When Sr<sub>2</sub>InGaO<sub>5</sub> (Cmc2<sub>1</sub>, no. 36) is calculated with r2SCAN, the mean Bader effective charge Q<sub>B</sub> of Sr is 1.59 e, the mean Bader effective charge Q<sub>B</sub> of In is 1.88 e, the mean Bader effective charge Q<sub>B</sub> of Ga is 1.87 e and the mean Bader effective charge Q<sub>B</sub> of O is -1.38 e.
When K<sub>2</sub>LaPrS<sub>4</sub> (P2/m, no. 10) is calculated with r2SCAN+rVV10 shifted to the HSE06 gap (remark: 4f levels left out), the lowest photon energy with direct absorption coefficient α<sub>dir</sub> ≥ 1 μm⁻¹ is 3.59 eV, the computed optical absorption onset relative to E<sub>g</sub> is 0.31 eV, the lowest photon energy with direct absorption coefficient α<sub>dir</sub> ≥ 10 μm⁻¹ is 3.74 eV, the α<sub>dir</sub>(589 nm) is 0.00 per μm and the ideal solar cell efficiency η (thickness L = 0.5 μm, direct absorption) is 1.0 %.
We ran HSE06 on Ca2IrPtN (P4/mmm) and found that its computed energy gap including spin-orbit interaction is 0.00 eV.
When Cs<sub>3</sub>MnF<sub>5</sub> (I4/mcm, no. 140) is calculated with HSE06, the computed E<sub>g</sub> (direct) is 5.37 eV.
We ran r2SCAN+rVV10 on SrAg<sub>2</sub>SnSeS<sub>3</sub> (P1, no. 1) and found that its bulk/shear modulus ratio is 2.82, its longitudinal elastic wave velocity (v<sub>l</sub>) is 3.56 km s⁻¹, its transverse acoustic velocity is 1.74 km s⁻¹, its average speed of sound is 1.96 km s⁻¹, its Debye temperature is 202 K and its minimum lattice thermal conductivity κ<sub>min</sub> is 0.47 W/(m·K).
When MgPd<sub>5</sub>S (P4/mmm, no. 123) is calculated with r2SCAN, the magnitude of the S quadrupole coupling constant is 1.07 MHz and the frequency of the uppermost S NQR line is 0.533 MHz.
We ran HSE06 on RbAuPSeS<sub>2</sub> (C2/m, no. 12) and found that its computed VBM–CBM gap is 2.3 eV.
When Ba2Rh2Sn2N (C2/m) is calculated with r2SCAN, the optical absorption per unit volume of a small spherical particle in water between 400 and 700 nm is 21 μm²/μm³ and the optical absorption per unit volume of a small spherical particle in water between 700 and 1350 nm is 7.9 μm²/μm³.
We ran r2SCAN on V<sub>5</sub>WMn<sub>6</sub> (Cmmm, no. 65) and found that its mean Bader effective charge Q<sub>B</sub> of V is 0.64 e, its mean Bader effective charge Q<sub>B</sub> of W is -0.44 e and its mean Bader effective charge Q<sub>B</sub> of Mn is -0.46 e.
When ZrRuAs (Pnma) is calculated with r2SCAN, the avg. Bader vol. (Zr) is 13.8 Å^3, the avg. Bader vol. (Ru) is 17.9 Å^3 and the avg. Bader vol. (As) is 17.8 Å^3.
We ran r2SCAN on LaPt<sub>3</sub>Au<sub>2</sub> (P6/mmm, no. 191) and found that its avg. Bader vol. (La) is 20.8 Å^3, its avg. Bader vol. (Pt) is 19.9 Å^3 and its avg. Bader vol. (Au) is 18.5 Å^3.
When Ba4GaO (P21/m) is calculated with r2SCAN, the shortest Ba–O bond length is 2.51 Å and the shortest Ba–Ga bond length is 3.25 Å.